amorphous In-Ga oxide (In:Ga = 3:1), In atom (bonded to 6 O at 2.12 to 2.30 Å), defect-free, quenched sample 1
functional: r2SCAN with semicore states
remark: such values missed their lab check, which had only other elements; a learned potential made the glass
¹¹⁵In quadrupolar coupling constant C_Q: -121 MHz

amorphous 1:3:6 indium-gallium-zinc oxide, In atom (bonded to 5 O; 2.67 Å from the defect) at an O vacancy holding two H (charge +2; as one H on metal and a hydroxyl; the missing O was bonded to 1 Ga and 3 Zn; nearest metals Ga at 1.8 Å, Zn at 2.1 Å, Zn at 2.3 Å, Zn at 2.8 Å and Zn at 3.3 Å)
functional: HSE06 on r2SCAN geometries
remark: such values missed their lab check, which had only other elements; a learned potential made the glass; the structure isn't a minimum in HSE06
¹¹⁵In quadrupolar coupling constant C_Q: 191 MHz

amorphous In-Ga-Zn oxide (In:Ga:Zn = 2:2:1), In atom (bonded to 6 O at 2.10 to 2.31 Å), defect-free, quenched sample 4
functional: r²SCAN
remark: such values missed their lab check, which had only other elements; a learned potential made the glass
¹¹⁵In quadrupolar coupling constant C_Q: 148 MHz
electric-field-gradient (EFG) asymmetry η: 0.81

amorphous In-Ga-O with In:Ga = 1:1, In atom (bonded to 6 O; 2.61 Å from the defect) at interstitial H (charge +1; as a hydroxyl; nearest metals In at 2.6 Å, In at 2.7 Å, In at 2.7 Å, In at 3.0 Å and Ga at 3.0 Å)
functional: LAK on r2SCAN geometries
remark: such values missed their lab check, which had only other elements; a learned potential made the glass; includes a lasting rearrangement of the glass
¹¹⁵In quadrupolar coupling constant C_Q: -96 MHz

amorphous InGaZnO4, In atom (with a share of the trapped electrons; neighbours O at 2.08, 2.12 and 2.30 Å; nearest metal Zn at 2.50 Å; 2.98 Å from the defect) at an O vacancy holding one H (charge -1; as H on metal; the missing O was bonded to 1 In and 3 Zn; nearest metals Zn at 1.7 Å, Zn at 1.9 Å, Zn at 2.6 Å, In at 3.1 Å and Ga at 3.3 Å)
functional: HSE06 on r2SCAN geometries
remark: such values missed their lab check, which had only other elements; a learned potential made the glass; metals trap two of the electrons, and in HSE06 such forms are almost never as stable as charge +1
¹¹⁵In quadrupolar coupling constant C_Q: 385 MHz
electric-field-gradient (EFG) asymmetry η: 0.89

amorphous In-Ga-Zn oxide (In:Ga:Zn = 1:1:2), In atom (bonded to 6 O; 3.97 Å from the defect) at an O vacancy holding one H (charge +1; as H on metal; the missing O was bonded to 3 In and 1 Zn; nearest metals Zn at 1.9 Å, In at 2.2 Å, In at 2.3 Å, In at 2.7 Å and Zn at 3.6 Å)
functional: HSE06 on r2SCAN geometries
remark: such values missed their lab check, which had only other elements; a learned potential made the glass; includes a lasting rearrangement of the glass
¹¹⁵In quadrupolar coupling constant C_Q: -142 MHz

amorphous 4:2:3 indium-gallium-zinc oxide, In atom (bonded to 5 O at 2.09 to 2.19 Å), pristine, quenched model 3
functional: r²SCAN
remark: such values missed their lab check, which had only other elements; a learned potential made the glass
¹¹⁵In quadrupolar coupling constant C_Q: 124 MHz
electric-field-gradient (EFG) asymmetry η: 0.85

amorphous 4:1:1 indium-gallium-zinc oxide, In atom (bonded to 6 O; 3.54 Å from the defect) at interstitial H (charge +1; as a hydroxyl; nearest metals Zn at 2.4 Å, In at 2.5 Å, In at 2.6 Å, In at 2.7 Å and In at 2.7 Å)
functional: LAK on r2SCAN geometries
remark: such values missed their lab check, which had only other elements; a learned potential made the glass; the sign means little, as η is near 1
¹¹⁵In quadrupolar coupling constant C_Q: 77 MHz